First-principles data

compound, space group, system, theory, remark, result
reaction Al(C2H5)(hfac)* → Al(hfac)* + C2H5* on Al-terminated θ-CuAl2(001), -, hfac: hexafluoroacetylacetonate, RPBE//rev-vdW-DF2, this method puts whole depositions too far uphill, "surface reaction energy ΔE, each adsorbate in its own cell 0.97 eV"
gas-phase dissociative electron attachment e⁻ + Mo(EtCp)(CO)(NO) → Mo(EtCp)(NO)⁻ + CO, -, -, ωB97M-V//ωB97X-D3(BJ), not checked against measurements; far from the other functionals; the double hybrid and the other functionals disagree, thermochemical reaction threshold ΔE(0 K) 0.63 eV
polar orthorhombic (Pca21) Hf0.5Zr0.5O2 with uncompensated vacancies on 3.12% of the O sites, -, "(001) film at +2% biaxial strain, one quasi-random Hf16Zr16O62 cell", r²SCAN, not checked against measurements, a-axis lattice parameter 5.366 angstrom; cell length b 5.154 angstrom; lattice parameter c 5.002 angstrom
gas-phase EI fragmentation pathway W(CO)₄(NH₃) + e⁻ → [W(CO)₃(NH₃)]⁺ + CO + 2e⁻, -, -, PBE0-D3(BJ)//ωB97X-D3(BJ), not checked against measurements, thermochemical reaction threshold ΔE(0 K) 9.22 eV
reaction HOI(g) → OH(g) + I(g), -, -, PBE0-D3(BJ)//ωB97X-D3(BJ), not checked against measurements, "bond strength (BDE, 0 K) 1.94 eV"
pristine W(110), -, "reaction C2H5S* → C2H4 + SH* at a full inhibitor layer of diethyl sulfide (bound by Et2S → C2H5S* + C2H5*; 2.7 per nm²), in-plane cell area 1.48 nm²", r2SCAN+rVV10, -, lower bound on the imaginary frequency along the reaction coordinate at the transition state 560 cm-1
splitting of chemisorbed CO₂ into adsorbed CO and an oxygen adatom on Al-terminated Al₃Ta(110), -, -, harmonic transition-state theory on RPBE//rev-vdW-DF2, the saddle has no imaginary mode on a rigid slab; a lower minimum than the products' lies just after the saddle, "log10 of the reverse rate constant in s⁻¹ at 300 °C, per site at unit coverages 4.2"
product complex of the gas-phase reaction MoOF4 + Si(OH)3(Si(OH)3) → MoO(Si(OH)3)F3 + SiF(OH)3, -, "singlet; second reactant: a molecular model of an oxygen vacancy, which is an Si-Si bond; surface modeled: silica", ωB97M-V//ωB97X-D3(BJ), not checked against measurements, enthalpy relative to the separated reactants at 298 K -162.9 kJ mol⁻¹
(0001) surface of β-Si₃N₄ covered by 6.0 NH₂ and 6.0 NH per nm², -, "reaction N-H* + CoCp2 → N-Co(C5H5)* + CpH (first ligand exchange), in-plane supercell area 1.50 nm²", r2SCAN+rVV10, not checked against measurements; its electronic state is in doubt, "energy of reaction between isolated reactants and isolated products 1.18 eV; reaction energy ΔE, separated reactants → separated products, at the most favorable site found 0.93 eV; ΔE_des of the gaseous product 0.09 eV"
"TS2 (Si–O bond cleavage, SiO₂ model cluster Si(OH)₃-OSi(OH)₃, aqueous F⁻ etchant)", -, "3 further explicit waters, etchant at 1 mol/L, associative path; at this point: Si-O breaks", ωB97M-V/SMD//B3LYP-D4, -, Wiberg index of the scissile Si–O bond to the leaving group 0.20; IAO partial charge of the central Si 1.94 e; IAO partial charge of the leaving oxygen atom -1.07 e
Al₃Sc (scandium trialuminide), "Pm3̄m, no. 221", "V_Al–F complex, F adjacent to 1 Al and 2 Sc, including the cost of creating the Al vacancy, relative to gas-phase F₂ and pure aluminum", r2SCAN+rVV10 on rescaled r2SCAN geometries, not checked against measurements, solution energy E_sol excluding zero-point energy -1.79 eV; dissolution energy with r2SCAN zero-point correction -1.78 eV
surface reaction BOC(CH₃)(CHC(CH₃)(O))(ads) → acac(ads) + B(ads) on Co(0001), -, acac: acetylacetonate, r2SCAN+rVV10//rev-vdW-DF2, "the same calculation in rev-vdW-DF2 missed its lab check; only an estimate, as no saddle converged", Ea from the adsorbed reactant 2.01 eV
reaction Mo(CH2CHCH2)Cp(CO)2* → Mo(CH2CHCH2)(CO)2* + (Cp)* on Mo(110) precovered with 11.4 H per nm², -, slab cell with a surface area of 1.75 nm², r2SCAN+rVV10//rev-vdW-DF2, "the same calculation in rev-vdW-DF2 missed its lab check on clean surfaces' barriers; a lower path may have been missed; only an estimate, as no saddle converged; DFT didn't follow the whole path", transition-state energy referenced to the vapor-phase reactant -0.12 eV
hydroxylated monoclinic HfO₂(1̄11) with 2.3 terminal and 2.3 bridging OH/nm², -, "reaction O-H* + AlEt3 → O-AlEt2* + C2H6 (first ligand exchange), in-plane supercell area 1.31 nm²", r2SCAN+rVV10, -, "change in zero-point energy on adsorption, before reaction 0.01 eV"
pristine (100) surface of TiN, -, "reaction ZnEt2 → C4H9Zn* + H* (by C-H scission, with the H going to the surface's N; ZnEt2 = diethylzinc), in-plane cell area 1.16 nm²", optB88-vdW//r2SCAN+rVV10, not checked against measurements; the product is barely a minimum, "reaction energy to the adsorbed products, relative to the separated reactants 0.33 eV"
amorphous In-Ga-Zn oxide (In:Ga:Zn = 2:1:3), -, "Ga atom (neighbours O at 1.86, 1.91, 1.96, 1.99 and 2.02 Å; nearest metal Ga at 2.94 Å), defect-free, quenched sample 1", LAK ΔSCF on r2SCAN geometries, not checked against measurements; a learned potential made the glass, core-electron binding energy shift ΔCEBE of Ga 2p from the Ga mean in the defect-free film 0.04 eV